151Eu Mössbauer spectroscopy of Ca4EuO(BO3)3 (space group No. 8) was studied in r2SCAN meta-GGA, where its Eu Mössbauer shift δ (w.r.t. EuF3) equals 1.3 mm/s.
151Eu Mössbauer spectroscopy of C9H14EuN3O10S3 (space group No. 2) was studied in r2SCAN+rVV10, where its Eu Mössbauer shift δ (w.r.t. EuF3) equals 0.3 mm/s.
Within r2SCAN meta-GGA, 151Eu Mössbauer spectroscopy of CeEuB8 (space group No. 65) is found to have a Eu Mössbauer shift δ (w.r.t. EuF3) of -6.4 mm/s, a quadrupole coupling eQV_zz at the Eu site of 8.41 mm/s, a principal EFG component Vzz at the Eu site of 6.69 ×10²¹ V/m² and an asymmetry parameter of the electric field gradient at Eu of 0.60.
Within r2SCAN meta-GGA, the 151Eu Mössbauer spectrum of EuAuAl6 (space group P4/mmm) is found to have a Eu Mössbauer shift δ (w.r.t. EuF3) of -9.9 mm/s, a quadrupole coupling eQV_zz at the Eu site of 8.86 mm/s, a principal EFG component Vzz at the Eu site of 7.05 ×10²¹ V/m² and an asymmetry parameter of the electric field gradient at Eu of 0.00.
Within r2SCAN meta-GGA, 151Eu Mössbauer spectroscopy of Ga-1212 Sr2EuCu2GaO7 is found to have a Eu Mössbauer shift δ (w.r.t. EuF3) of 0.3 mm/s.
151Eu Mössbauer spectroscopy of BaEuZnTe3 (space group No. 63) was studied in r2SCAN+rVV10, where its Eu Mössbauer shift δ (w.r.t. EuF3) equals -11.8 mm/s, its quadrupole coupling eQV_zz at the Eu site equals -1.19 mm/s, its principal EFG component Vzz at the Eu site equals -0.94 ×10²¹ V/m² and its asymmetry parameter of the electric field gradient at Eu equals 0.89.
Within r2SCAN+rVV10, 151Eu Mössbauer spectroscopy of SrEu2SbI3 (space group No. 123) is found to have a Eu Mössbauer shift δ (w.r.t. EuF3) of -12.8 mm/s, a quadrupole coupling eQV_zz at the Eu site of -19.34 mm/s, a principal EFG component Vzz at the Eu site of -15.4 ×10²¹ V/m² and an asymmetry parameter of the electric field gradient at Eu of 0.03.
Within r2SCAN meta-GGA, 151Eu Mössbauer spectroscopy of Eu2H3Cl (space group No. 164) is found to have a Eu Mössbauer shift δ (w.r.t. EuF3) of -11.5 mm/s, a quadrupole coupling eQV_zz at the Eu site of 12.77 mm/s, a principal EFG component Vzz at the Eu site of 10.2 ×10²¹ V/m² and an asymmetry parameter of the electric field gradient at Eu of 0.00.